Computed values

crystal, symmetry, system, theory, shear modulus of elasticity [GPa], Young modulus [GPa]
AgTi3Se6, P-31m, -, DFT (r2SCAN), 23, 58
NaTa(BO3)2, R-3, -, r2SCAN+rVV10, 48, 119
Pt9Al, P-62m, -, DFT (r2SCAN), 60, 168
Li3Sn, Fm-3m, -, DFT (r2SCAN), 21, 51
GdMg3Mo6O15N, P3m1, -, r2SCAN+U, 64, 168
Li2NiGe, F-43m, -, r2SCAN+rVV10, 53, 132
Nd2O2S (neodymium oxysulphide), P-3m1, -, DFT (r2SCAN), 60, 154
ScHfRe3Al, P-3m1, -, DFT (r2SCAN), 88, 231
Cu3Ga2IrO6, C2/m, -, r2SCAN+U, 58, 157
Ca4Y2GeSe5, C2/m, -, DFT (r2SCAN), 38, 93
K3ScBr6, R-3, -, r2SCAN+rVV10, 5, 14
Al3HS4, C2, -, DFT (r2SCAN), 15, 40
GdIn17As6Se36, P1, -, r2SCAN+rVV10, 10, 26
Nb2ReRuAu2, Pmma, -, DFT (r2SCAN), 50, 140
Li3Al3Sb2Te2Br2, P-4m2, -, r2SCAN+rVV10, 16, 41
HfPt5Si, P4/mmm, -, DFT (r2SCAN), 99, 259
CsZnI3, Cmc21, -, r2SCAN+rVV10, 7, 17
Ca4Cd3ZnHf8O24, Pmc21, -, DFT (r2SCAN), 89, 228
LiCu3HfTe4, P-43m, -, DFT (r2SCAN), 17, 45
VTcSi4, Cmmm, -, DFT (r2SCAN), 184, 428
CsV7Cr2Sn7Sb4, Cmmm, -, r2SCAN+rVV10, 31, 75
Sc6Sn2B, Fm-3m, -, DFT (r2SCAN), 47, 116
Ru2TaWO8, Imm2, -, DFT (r2SCAN), 97, 259
Cs2SiSe3, C2/m, -, DFT (PBEsol), 6, 15
BeZnP4, Pbca, -, DFT (r2SCAN), 57, 139
VMn, Pm-3m, no spin, DFT (r2SCAN), 138, 353
HfTe8, R-3, -, r2SCAN+rVV10, 17, 42
NaSrPaZrO6, R3, -, DFT (r2SCAN), 40, 103
Y2TeSe, P63/mmc, -, r2SCAN+rVV10, 41, 105
TiFeB6, Pmn21, -, DFT (r2SCAN), 229, 535
SrMgGe, Pnma, -, DFT (r2SCAN), 35, 82
Re3Co, Pmmn, -, DFT (r2SCAN), 170, 441